Task: estimate the r2SCAN result for Sc4NiPt5 in C2/m.
Answer: electric field gradient (EFG) V_zz at nickel nuclei -1.85 ×10²¹ V/m², EFG asymmetry parameter η at the Ni site 0.39, size of the Ni NMR quadrupolar coupling C_Q 7.26 MHz and highest Ni NQR frequency 3.72 MHz